RhIn3 (P42/mnm, tetragonal) was studied in r²SCAN, where its total magnetic moment per atom equals 0.0 Bohr magnetons per atom.
Within r²SCAN, NdFeB4 (Pbam, orthorhombic) (remark: 4f moments left out) is found to have a total magnetic moment per atom of 0.3 Bohr magnetons per atom.